Calculations on B19 PtV [Pmma, #51] with DFT (r2SCAN) yield a mean density of states in a window of roughly ±0.2 eV centred on E<sub>F</sub> of 0.944 states/eV per atom, an average electron speed at the Fermi level of 3.403 10⁵ m/s, an isotropically averaged Drude plasma energy of 5.184 eV and a direction-averaged ρλ of 7.782 10⁻¹⁶ Ω m².
Calculations on Si3C [P3m1] with DFT (r2SCAN) yield a mean density of states in a window of roughly ±0.2 eV centred on E<sub>F</sub> of 0.182 states/eV per atom, an average electron speed at the Fermi level of 4.880 10⁵ m/s, an isotropically averaged Drude plasma energy of 2.803 eV, an ab-plane unscreened plasma frequency of 3.133 eV, an intraband plasma frequency ω<sub>p</sub> (E ∥ c) of 1.986 eV and a direction-averaged ρλ of 32.61 10⁻¹⁶ Ω m².
With LAK, we obtain for ZrMo3B4 [Pmm2] a mean density of states in a window of roughly ±0.2 eV centred on E<sub>F</sub> of 0.342 states/eV per atom.
Calculations on PdPtH<sub>6</sub> (palladium platinum hydride) [R-3, #148] with DFT-LDA yield a mean density of states in a window of roughly ±0.2 eV centred on E<sub>F</sub> of 0.132 states/eV per atom.
Calculations on MoZr<sub>3</sub>C<sub>2</sub>N<sub>2</sub> [P-6m2, #187] with DFT (r2SCAN) yield a mean density of states in a window of roughly ±0.2 eV centred on E<sub>F</sub> of 0.220 states/eV per atom.
Calculations on 1T-TiTe<sub>2</sub> [P-3m1, #164] (+1.5% [1-100]/[11-20] shear strain) with HISS yield a mean density of states in a window of roughly ±0.2 eV centred on E<sub>F</sub> of 0.257 states/eV per atom and an average electron speed at the Fermi level of 4.500 10⁵ m/s.
Calculations on Zr3Mg2 [R-3m] (on the lattice of Ti3Mg2) with DFT (PBEsol) yield a mean density of states in a window of roughly ±0.2 eV centred on E<sub>F</sub> of 1.109 states/eV per atom.
Calculations on intermetallic Lu<sub>3</sub>Ni<sub>2</sub>Au [P4/mmm, #123] with DFT-LDA yield a mean density of states in a window of roughly ±0.2 eV centred on E<sub>F</sub> of 0.644 states/eV per atom.
Calculations on AlZr<sub>4</sub>C<sub>2</sub>P [P-6m2, #187] with DFT-LDA yield a mean density of states in a window of roughly ±0.2 eV centred on E<sub>F</sub> of 0.465 states/eV per atom.
With vdW-DF3-opt2, we obtain for CrB-type VB (biaxially strained by +2.4% in the (100) plane) a mean density of states in a window of roughly ±0.2 eV centred on E<sub>F</sub> of 0.333 states/eV per atom, an average electron speed at the Fermi level of 3.879 10⁵ m/s, an energy relative to the unstrained structure of 19.56 meV/atom and a mean biaxial stress (tension positive) of 14.02 GPa.
When Mn3Ir (L12 (AuCu3 type), Pm-3m) is measured, the ordered moment is 2.6 μB (for Mn). Calculations on Mn3Ir [Pm-3n] with r²SCAN-L (remark: not the ground state) yield a mean density of states in a window of roughly ±0.2 eV centred on E<sub>F</sub> of 1.254 states/eV per atom, a spin polarization P close to the Fermi level of 57.00 % and a maximum local spin moment of 2.014 Bohr magnetons.
Calculations on ZrTe<sub>2</sub> (zirconium telluride) [R-3m, #166] (biaxially strained by +1% in the (0001) plane) with rVV10 yield a mean density of states in a window of roughly ±0.2 eV centred on E<sub>F</sub> of 0.287 states/eV per atom, an average electron speed at the Fermi level of 4.263 10⁵ m/s, an energy relative to the unstrained structure of 1.217 meV/atom and a mean biaxial stress (tension positive) of 0.667 GPa.
With hybrid DFT (HSE06), we obtain for Y2Co2In [Immm] (on the lattice of Y2Ir2In) a mean density of states in a window of roughly ±0.2 eV centred on E<sub>F</sub> of 0.352 states/eV per atom, a spin polarization P close to the Fermi level of -9.25 % and a maximum local spin moment of 1.919 Bohr magnetons.
With DFT (PBEsol), we obtain for ZnAu<sub>2</sub>SiO<sub>4</sub> [I-4, #82] a mean density of states in a window of roughly ±0.2 eV centred on E<sub>F</sub> of 0.432 states/eV per atom.
Calculations on IrPt2Fe [Pmmm] with DFT (r2SCAN) (remark: not the ground state) yield a mean density of states in a window of roughly ±0.2 eV centred on E<sub>F</sub> of 1.049 states/eV per atom, an average electron speed at the Fermi level of 3.131 10⁵ m/s, a spin polarization P close to the Fermi level of 6.70 % and a maximum local spin moment of 3.322 Bohr magnetons.
Calculations on intermetallic CaAuHg<sub>3</sub> [I4mm, #107] (lattice parameters set to CaAuZn<sub>3</sub> values) with DFT-LDA yield a mean density of states in a window of roughly ±0.2 eV centred on E<sub>F</sub> of 0.407 states/eV per atom.